Simulation summary

Formula	System	Functional	Remark	Result
the reaction RhCp(CO)2* + O* → Rh(CO)2* + cyclo[CH(O)CHCHCHCH]* on Rh(211) precovered with 7.9 O per nm²	1.78 nm² cell	harmonic transition-state theory on optB88-vdW//rev-vdW-DF2	the same calculation in rev-vdW-DF2 missed its lab check on clean surfaces' barriers; the layer rearranges into a higher form than its reference, and a lower one may exist; an adsorbate's ring lies on the surface, and has nearly left its metal; may be too fast, as any rise to the separated fragments isn't counted	200 °C forward rate constant per site at unit coverages, log10(k/s⁻¹) -1.1; 300 °C forward rate constant per site at unit coverages, log10(k/s⁻¹) 1.4; 400 °C forward rate constant per site at unit coverages, log10(k/s⁻¹) 3.1
reaction Ir(MeCp)(chd)* + O* → Ir(cyclo[C(CH2)CHCHCHCH])(chd)* + OH* on Ir(100)	chd: 1,3-cyclohexadiene	harmonic transition-state theory on optB88-vdW//rev-vdW-DF2	the same calculation in rev-vdW-DF2 missed its lab check on barriers; an adsorbate's ring lies on the surface, and has nearly left its metal	200 °C forward rate constant per site at unit coverages, log10(k/s⁻¹) 3.4; 300 °C forward rate constant per site at unit coverages, log10(k/s⁻¹) 5.0; 400 °C forward rate constant per site at unit coverages, log10(k/s⁻¹) 6.1; log10 of the reverse rate constant in s⁻¹ at 300 °C, per site at unit coverages -7.0